Calculated properties

## amorphous In-Ga-Zn-O (In:Ga:Zn = 2:1:1), In atom (neighbours O at 2.11, 2.18, 2.20, 2.21, 2.25 and 2.64 Å; nearest metal Zn at 3.24 Å; 3.97 Å from the defect) at an O vacancy with one H 2.3 Å away (charge 0; as H on metal; the missing O was bonded to 4 In; the metals nearest to the vacant site are In at 1.9 Å, In at 2.3 Å, In at 2.6 Å, In at 2.8 Å and In at 3.5 Å)
LAK on r2SCAN geometries results
remark: not checked against measurements; a learned potential made the glass; the isotropic part lacks core polarization; this form is never the stable one in HSE06
isotropic ¹¹⁵In hyperfine coupling: 52.8 MHz
principal ¹¹⁵In hyperfine value (smallest in size): 51.7 MHz
principal ¹¹⁵In hyperfine value (middle in size): 52.0 MHz
principal ¹¹⁵In hyperfine value (largest in size): 54.8 MHz

## HI* on Al-terminated D0₂₃ (tI16) ZrAl3(110)
rev-vdW-DF2 results
remark: this method missed its lab check; some starts fell apart, so it may be short-lived
adsorption energy (negative if bound): -0.38 eV

## HfSiO4 (I41/amd), Pt on Hf's site
r2SCAN with HSE06 band edges results
remark: a further charge may be stable
highest stable charge: 1 e
lowest stable charge: -4 e

## conversion of Ir(acac)(CO)2* to co-adsorbed Ir(acac)(CO)* and CO* on Ir(111) covered beforehand with 3.7 NH per nm², 1.61 nm² cell, acac: acetylacetonate
harmonic transition-state theory on rev-vdW-DF2 results
remark: this method missed its lab check on clean surfaces' barriers; the layer has a lower arrangement that the search missed; the search may have missed a lower arrangement of the layer; may be too fast, as any rise to the separated fragments isn't counted
log10 of the forward rate constant in s⁻¹ (200 °C): 5.9
log10 of the forward rate constant in s⁻¹ (300 °C): 7.2
log10 of the forward rate constant in s⁻¹ (400 °C): 8.1
log10 of the reaction probability per collision from the gas (300 °C, if the layer doesn't block it): 0.0

## amorphous In-Ga-Zn-O (In:Ga:Zn = 2:1:2), Ga atom (bonded to 5 O; 3.56 Å from the defect) at an O vacancy (charge +2; the missing O was bonded to 3 In and 1 Zn; nearest metals Zn at 2.0 Å, In at 2.2 Å, In at 2.6 Å, Zn at 2.8 Å and In at 3.2 Å)
r2SCAN meta-GGA results
remark: such values missed their lab check; a learned potential made the glass
quadrupole coupling C_Q of ⁷¹Ga: -15.2 MHz
field-gradient asymmetry η: 0.89

## gaseous NbCl5(PMe3)⁺, doublet, cation of: pentachloro(trimethylphosphine)niobium
ωB97X-D3(BJ) results
highest Hirshfeld spin population on one Cl atom: 0.10
Hirshfeld spin population on the trimethylphosphine ligand: 0.76

## gaseous MnCp(CO)2(PF3), name: dicarbonyl(cyclopentadienyl)(trifluorophosphine)manganese
binary-encounter-Bethe (BEB) theory on Hartree-Fock orbitals with an ωB97M-V threshold results
remark: not checked against measurements; its ionization threshold is unsure
electron-impact ionization rate coefficient (Maxwellian electrons, kT = 2 eV): 6.8e-16 m³/s
electron-impact ionization rate coefficient (Maxwellian electrons, kT = 3 eV): 4.3e-15 m³/s
electron-impact ionization rate coefficient (Maxwellian electrons, kT = 5 eV): 2.5e-14 m³/s
electron-impact ionization rate coefficient (Maxwellian electrons, kT = 10 eV): 1.3e-13 m³/s

## In-N hydrolysis step in acidic wet etching of InN (modeled by the InCl2(H2O)-NHIn(OH)2(H2O) cluster) with aqueous H3O⁺, extra explicit H2O: 3, etchant: 1 mol/L, reaction type: hydrolysis
LC-ωPBE-D3(BJ)/SMD//B3LYP-D4 results
remark: this method missed its lab check; the change with temperature is unreliable; the metal has fewer neighbors than in many solids, so may react far more easily than its film; the metal may hold too few waters; ωB97M-V's barriers on metals are below measured ones; forms with a further bridge, which can be much lower, were left out
log10 of the Eyring rate per bond in s⁻¹ (80 °C, 1 mol/L of etchant): 2.3
log10 of the Eyring rate per bond in s⁻¹ (160 °C, 1 mol/L of etchant): 4.1

## a-Si3N4 with 4.3 NH2 sites/nm² and 4.3 NH sites/nm², band of the scissor of NH2 bonded to Si (4 modes per cell) at the reacting site before the step N-H* + SiMe3(NMe2) → N-SiMe3* + HNMe2, 1.2 nm² per periodic cell
r2SCAN+rVV10 results
remark: not checked against measurements; one small patch, and a learned potential made the glass
infrared intensity (per cell, field normal to the surface): 97 km/mol

## surface-hydroxylated m-HfO2(-111) (2.3 OH_t and 2.3 OH_br per nm²), F atom (bonded to C, and to Hf of the surface) of intact adsorbed CF2, coverage = 0.76/nm2
r2SCAN on r2SCAN+rVV10 geometries results
remark: at best metastable, as a reacted form is lower; a bond of the surface opens
Bader charge of F (ground state): -0.68 e
Bader charge of F (with the core hole, counting its charge): 0.03 e
adsorbate's gain of Bader electrons with the core hole (which overstates the charge transfer): 0.30

## polar Pca2₁ phase of ZrO2 with 6.25 cat.% Nd and compensating vacancies on 1.56% of O sites, (111)-oriented film at -2% biaxial strain, single Zr30Nd2O63 special quasirandom structure
DFT (PBEsol) results
remark: not checked against measurements
lattice constant a: 5.229 Å
lattice constant b: 5.055 Å
lattice constant c: 5.102 Å

## antiparallel bilayer of MgCl2 on GaS midway between AbbA BaC and AbbA CbA stacking, atomic planes listed from the bottom, A/B/C for anions, layers strained to share one in-plane unit cell
HSE06-D3(BJ) on r2SCAN+rVV10 geometries results
remark: not checked against measurements; sensitive to the layer spacing, which this method didn't relax
energy relative to AbbA BaC stacking: 12.79 meV per unit cell

## β-Ga2O3, O-site Se (Se_O), charge +1, spin 1/2, on the O site with 3 Ga at a mean 1.91 Å, about C1 symmetry, nucleus: Ga with 4 O at 1.82 to 1.88 Å, 2.99 Å from the atom with the most spin
DD-PBE0 on HSE06 geometries results
remark: this charge is never the stable one
quadrupole coupling eQVzz/h of ⁶⁹Ga: 16.6 MHz
net spin on the atom (in its Voronoi cell): -0.002 electrons

## (Ca, Si)-codoped w-AlN with Ca on 16.7% and Si on 16.7% of cation sites, (0001) film, +1% biaxial strain, Al32Ca8Si8N48 SQS cell, homogeneous polarization switching via the h-BN-like structure
HSE06 on r2SCAN+rVV10 geometries results
calculated band gap (at the transition state): 3.70 eV

## Al(N,N'-diisopropylacetamidinate)(CH3)2 adsorbed on Al-terminated NiAl(100), iPr-amd: N,N'-diisopropylacetamidinate
detailed balance with unit sticking on r2SCAN+rVV10//rev-vdW-DF2 results
remark: the same calculation in rev-vdW-DF2 missed its lab check on binding energies; some starts fell apart, so it may be short-lived
log10 of the desorption rate constant in s⁻¹ (200 °C): -4.7
log10 of the desorption rate constant in s⁻¹ (300 °C): -0.1
log10 of the desorption rate constant in s⁻¹ (400 °C): 3.2

## zinc-blende AlAs (F-43m), Al-site Cr (Cr_Al), net spin moment: 2 μB for charge +1, 3 μB for charge 0
DD-r2SCAN results
remark: may be a broken-symmetry spin state; such values missed their lab check
emission width at 0 K (electron capture at charge +1): 0.15 eV
emission width at 0 K (hole capture at charge 0): 0.14 eV